First-principles data

At the PBEsol level, a neutral Nb vacancy defect (VNb) in NbIrCo2 in P4/mmm, tetragonal (32-atom cell, chemical potentials of the pure elements) shows a formation energy of 4.39 eV. According to LDA, a neutral O interstitial in HfCo6As4 in P-6m2 (33-atom cell, from the pure elements) (remark: doubtful: it includes the strain energy of another functional's geometry) has a formation energy of 0.40 eV. At the rev-vdW-DF2 level, a neutral Al-on-Co antisite defect (AlCo) in TaCoAl2 in P4/mmm, tetragonal (32-atom cell, chemical potentials of the pure elements) (remark: doubtful: it includes the strain energy of another functional's geometry) shows a formation energy of 2.03 eV. According to r2SCAN, a neutral N interstitial defect (N_i) in ordered PtGe0.5Si0.5 in P2_1/m, monoclinic (32-atom cell, chemical potentials of the pure elements) has a formation energy of 1.90 eV. According to PBEsol, a neutral Ag vacancy (10-fold site) in Au8Ag3Ga2 in Cmmm (26-atom cell, from the pure elements) has a formation energy of 0.74 eV. At the PET-MAD-S 1.6 (machine-learned potential) level, a neutral Zr vacancy defect (VZr) (15-fold site) in Zr3AlO in Cmcm, orthorhombic (30-atom cell, chemical potentials of the pure elements) shows a formation energy of 2.44 eV. At the LDA level, a neutral H vacancy defect (VH) (next to 6 H and 3 Lu) in trigonal LuH3 (H-rich limit, 24-atom supercell) (remark: doubtful: it includes the strain energy of another functional's geometry) shows a formation energy of 1.36 eV. At the PET-MAD-S 1.6 (machine-learned potential) level, a neutral Ir-on-La antisite defect (IrLa) in La2Ir4GaAs3 in P-4m2, tetragonal (30-atom cell, chemical potentials of the pure elements) shows a formation energy of 5.29 eV. At the GAM level, a neutral Se vacancy defect (VSe) (site 5 of 7) in ordered Cd0.5Zn0.5Se0.875Te0.125 in Pm, monoclinic (32-atom cell, chemical potentials of the pure elements) (remark: doubtful: it includes the strain energy of another functional's geometry) shows a formation energy of 1.75 eV. At the SG4 level, a neutral Sb-on-Al antisite in Ga3AlP3Sb in Amm2 (32-atom cell, from the pure elements) (remark: doubtful: it includes the strain energy of another functional's geometry) shows a formation energy of 2.30 eV. According to rVV10, a neutral Br vacancy in PH4Br in P4/nmm (48-atom cell, from the pure elements) has a formation energy of 4.00 eV. At the r²SCAN+SOC level, a neutral As vacancy defect (VAs) (site 2 of 2) in Ga4NAs3 in Amm2, orthorhombic (32-atom cell, chemical potentials of the pure elements) (remark: doubtful: it includes the strain energy of another functional's geometry) shows a formation energy of 1.92 eV. At the PBEsol+D3(BJ) level, a neutral In vacancy defect (VIn) (next to 3 As and 1 P) in ordered In0.4Ga0.6P0.8As0.2 in Cm, monoclinic (30-atom cell, chemical potentials of the pure elements) (remark: doubtful: it includes the strain energy of another functional's geometry) shows a formation energy of 2.59 eV. According to BEEF-vdW, a neutral Hf vacancy (site 1 of 2) in Hf4Ta2Al3C3 in C2/c (24-atom cell, from the pure elements) (remark: doubtful: it includes the strain energy of another functional's geometry) has a formation energy of 4.87 eV. According to PBEsol, the neutral Sc self-interstitial (Sc_i) in Sc2NiIn in P4/mmm, tetragonal (32-atom cell, chemical potentials of the pure elements) has a formation energy of 3.34 eV. According to r²SCAN-L, the neutral Ba self-interstitial (Ba_i) in BaMg8Al4 in I4/mmm, tetragonal (52-atom cell, chemical potentials of the pure elements) (remark: doubtful: it includes the strain energy of another functional's geometry) has a formation energy of 2.65 eV. According to PET-OMat-S (machine-learned potential), a neutral Ge interstitial in SnGeO2 in P4/nmm (32-atom cell, from the pure elements) (remark: doubtful: it includes the strain energy of another functional's geometry) has a formation energy of 3.87 eV. At the HSE06 level, a neutral W vacancy defect (Va_W) in VW2B2 in P4/mbm, tetragonal (30-atom cell, chemical potentials of the pure elements) (remark: doubtful: it includes the strain energy of another functional's geometry) shows a formation energy of 3.42 eV. At the SCAN level, a neutral Sr vacancy defect (VSr) in SrPd4Ag in F-43m, cubic (24-atom cell, chemical potentials of the pure elements) (remark: doubtful: it includes the strain energy of another functional's geometry) shows a formation energy of 4.17 eV. At the HSE06 level, a neutral In vacancy defect (VIn) in AgCu4In in F-43m, cubic (24-atom cell, chemical potentials of the pure elements) (remark: doubtful: it includes the strain energy of another functional's geometry) shows a formation energy of 1.68 eV. At the AM05 level, a neutral Mg-on-Zn antisite defect (MgZn) in Sr3Mg9Zn2 in Immm, orthorhombic (42-atom cell, chemical potentials of the pure elements) (remark: doubtful: it includes the strain energy of another functional's geometry) shows a formation energy of 0.15 eV. According to BEEF-vdW, a neutral Co-on-Os antisite defect (CoOs) in Sr2CoOsO6 in I4/m, tetragonal (40-atom cell, chemical potentials of the pure elements) (remark: doubtful: it includes the strain energy of another functional's geometry) has a formation energy of 0.28 eV. According to PBEsol, a neutral Ba vacancy defect (VBa) (4-fold site) in Ba5SbP2 in Fmmm, orthorhombic (32-atom cell, chemical potentials of the pure elements) has a formation energy of 0.91 eV. According to PET-OMat-S (machine-learned potential), a neutral H interstitial defect (H_i) in La3FeGa3Ge2 in P31m, trigonal (27-atom cell, chemical potentials of the pure elements) has a formation energy of -0.21 eV. According to LDA, a neutral B vacancy defect (VB) (next to 1 As, 2 P and 1 Sb) in B4PAs2Sb in Cm, monoclinic (48-atom cell, chemical potentials of the pure elements) (remark: doubtful: it includes the strain energy of another functional's geometry) has a formation energy of 2.25 eV. At the r²SCAN+D3(BJ) level, a neutral H interstitial in NaCaIrH6 in F-43m (72-atom cell, from the pure elements) (remark: doubtful: it includes the strain energy of another functional's geometry) shows a formation energy of 2.31 eV. According to WC, a neutral Ga-on-Ni antisite defect (GaNi) (site 2 of 2) in Ni2GaS3 in Cc, monoclinic (36-atom cell, chemical potentials of the pure elements) (remark: doubtful: it includes the strain energy of another functional's geometry) has a formation energy of -0.58 eV. At the HSE06 level, a neutral N vacancy defect (VN) in CuH3NCl in I2_13, cubic (48-atom cell, chemical potentials of the pure elements) (remark: doubtful: it includes the strain energy of another functional's geometry) shows a formation energy of 5.61 eV. At the r2SCAN level, a neutral Pt-on-Ag antisite defect (PtAg) in MgPtPdAg in Pmmm, orthorhombic (32-atom cell, chemical potentials of the pure elements) shows a formation energy of -0.27 eV. At the r2SCAN level, a neutral Ti vacancy in Ti2Au in I4/mmm (27-atom cell, Ti-rich) shows a formation energy of 2.91 eV. At the SevenNet-0 (machine-learned potential) level, a neutral Sn-on-Pt antisite defect (SnPt) in Ta6PtSn in Pm-3, cubic (32-atom cell, chemical potentials of the pure elements) shows a formation energy of 1.29 eV. At the r²SCAN+rVV10 level, a neutral S vacancy (next to 1 Cd, 1 Mg and 2 Zn) in MgCdZn4S6 in R3 (48-atom cell, from the pure elements) shows a formation energy of 3.42 eV.